{"formula": "PdK2O2", "sg": "Immm, orthorhombic", "xc": "DD-r2SCANH with spin-orbit coupling", "calculated band gap [eV]": 4.33}
{"formula": "NiBa2TeO6", "sg": "Fm-3m, cubic", "xc": "r2SCAN+U", "calculated band gap [eV]": 2.27}